First-principles data

formula; space group; case; method; remark; result
wz-Al0.67Sc0.33N:Ca,Ti with 4.17% Ca and 4.17% Ti as percentages of all cation sites; -; cell and ions relaxed to zero stress, one Al28Sc16Ti2Ca2N48 SQS cell, single ferroelectric domain; hybrid DFT (HSE06); not checked against measurements; "elastic tensor component C11 291 GPa; elastic tensor component C12 147 GPa; elastic tensor component C13 132 GPa; elastic tensor component C33 191 GPa; elastic tensor component C44 99 GPa"
TiN (100), bare; -; "reaction [C5H9O2]* + Ru(EtCp)2 → EtCp* + [C5H9O2]Ru(EtCp)* (Ru(EtCp)2 = bis(ethylcyclopentadienyl)ruthenium) at a full inhibitor layer of pivalic acid (bound by tBuCOOH → C5H9O2* + ½ H2; 3.9 per nm²), less one molecule per cell,, surface cell area 1.78 nm²"; optB88-vdW//r2SCAN+rVV10; "not checked against measurements; a lower path may exist; a structure isn't fully relaxed; from a constrained structure, not a true saddle; its electronic state is in doubt"; ΔE‡ (from the adsorbed state) 7.46 eV
RuTi; Pm-3m; Co migration by the vacancy mechanism, on Ru's site, paired with a vacancy of Ru; PBEsol on r2SCAN geometries; not checked against measurements; solute–vacancy binding enthalpy at 0 K (positive when the pair is bound) 0.17 eV
B3-type AlN with Yb at 8.33% cation-site occupancy; -; σ = 0, single SQS configuration, Al44Yb4N48; DFT (PBEsol); not checked against measurements; energy referenced to the wurtzite polymorph 56.0 meV per formula unit
the gas-phase ion-pair formation e⁻ + WClBr → WBr⁺ + Cl⁻ + e⁻; -; -; r2SCAN-D4//ωB97X-D3(BJ); "not checked against measurements; a ground state's spin is unsure"; reaction threshold energy from thermochemistry at 0 K 8.83 eV
Ge–Ge bond cleavage in the SiGe cluster model GeH(SiH3)2-GeH3 by OH⁻ in aqueous solution; -; with 3 extra water molecules treated explicitly, 1 mol L⁻¹ etchant, direct pathway involving no adduct; r2SCAN-D4/SMD//B3LYP-D4; "this method missed its lab check; ωB97M-V's barriers for Ge and SiGe are far above those from measured etch rates"; "activation free energy at 25 °C (largest rise from the reactants or any earlier minimum) 101.5 kJ/mol; log10 k (Eyring, per bond, k in s⁻¹, 25 °C, 1 M etchant) -5.0"
a-Al2O3 with an OH site density of 7.2 sites/nm²; -; reaction O-H* + Ru(tmm)(CO)3 → O-Ru(CO)3(tmm·H)* (Ru(tmm)(CO)3 = tricarbonyl(trimethylenemethane)ruthenium), surface cell area 1.11 nm²; r2SCAN+rVV10; "this method missed its lab check on barriers; a lower path may exist; one patch of a glass that a learned potential made; the slab has a lower form"; "ΔE‡ (from the adsorbed state) 1.00 eV; ETS relative to the separated reactants 0.22 eV"
gas-phase reaction e + Nb(SH)5 → SH⁺ + Nb(SH)4 + 2e; -; -; ωB97M-V//ωB97X-D3(BJ); not checked against measurements; reaction threshold energy from thermochemistry at 0 K 12.23 eV
gas-phase reaction SnMe(NMe2)3 + HF → SnMeF(NMe2)2 + HNMe2; -; -; r2SCAN-D4//PBE0-D3(BJ); "not checked against measurements; the reactants first form a complex; the barrier from the reactants' complex may be much higher"; single-step enthalpy barrier at 298 K from separated reactants -71.7 kJ/mol
amorphous form of InGaZnO4; -; "O atom (bonded to 3 In and 1 Zn; to 2 In and 1 Zn without the defect; 2.51 Å from the defect) at interstitial H (charge -1; as H on metal; nearest metals In at 1.9 Å, In at 2.2 Å, Ga at 2.6 Å, Ga at 2.6 Å and Zn at 2.8 Å)"; DFT (r2SCAN); "not checked against measurements; a learned potential made the glass; usually not the lowest form at this charge; without the cell's charged background, about 0.2 eV higher per unit of positive charge; with the core hole its sign may differ"; "initial-state oxygen 1s core-electron binding energy minus its mean value in the film without defects -0.57 eV; initial-state oxygen 1s core-electron binding energy minus that of the same atom without the defect -0.35 eV"
iridium interstitial in amorphous WSi2; -; relaxed from the largest voids, site-averaged; DFT (r2SCAN); a learned potential made the glass; "Bader charge of Ir at rest -1.86 e; atoms-in-molecules (AIM) volume of Ir at its stable site 21.0 Å^3; Ir magnetic moment at the energy minimum 0.0 μ_B; nearest-neighbour distance from Ir at its equilibrium position 2.35 Å"
alpha-quartz silica; No. 154; nitrogen in an interstitial position (N_i), spin-polarized, total moment 0 μB at charge state -1 and 1 μB at charge state -2, not the lowest-energy structure but a metastable one at charge state -1; DFT (r2SCAN); "a lower electronic state was found; one charge is never the lowest (negative U); one vibration describes it poorly; from an extrapolated curve; such values missed their lab check"; Huang–Rhys factor S for relaxation in charge state -2 from the geometry of charge state -1 110
amorphous form of Ga2O3; -; "Ga atom (bonded to 5 O; 3.53 Å from the defect) at an O vacancy (charge +2; the missing O was bonded to 3 Ga; nearest metals Ga at 2.4 Å, Ga at 2.4 Å, Ga at 3.0 Å, Ga at 3.2 Å and Ga at 3.5 Å)"; LAK on r2SCAN geometries; "such values missed their lab check; a learned potential made the glass; includes a lasting rearrangement of the glass"; quadrupole interaction constant C_Q of the ⁷¹Ga nucleus -21.1 MHz
gas-phase addition pathway from MoO2I2 + CH3OH to Mo(OHCH2O)(OH)I2; -; -; ωB97X-D3(BJ); -; "298 K reaction entropy at 1 bar -156.5 J/(mol K); vibrational zero-point term in ΔrH 8.8 kJ/mol"
O-site-doped ZnO (P63mc, [F]/([F]+[O]) = 6.25%, N_F = 2.6×10²¹ cm⁻³); -; neutral dopants in a periodic supercell, undoped r2SCAN lattice parameters, without SOC; HSE06 on r2SCAN geometries; not checked against measurements; "carrier group velocity at the Fermi surface divided by that of the pristine host band, corrected for the array's zone folding 1.02; fraction of spectral weight remaining in the unfolded band at the Fermi surface (FS) 96 %; F contribution to the band at the Fermi level 2.6 %; projected weight of the undoped band on the atom to be replaced, at the Fermi surface 3.6 %"
P at the coincidence interface of Rh(111) with N-terminated WC-type TaN(0001); -; substituting on the most open Rh site, one solute atom per 1.00 nm², matched at 16:13 surface cells, rotated by 13.9°, TaN strained by 1.5% and 1.5%; DFT (r2SCAN); "not checked against measurements; an idealized interface, with no sites tried inside the TaN"; segregation energy relative to a substitutional site in bulk Rh (negative = favorable segregation) -0.20 eV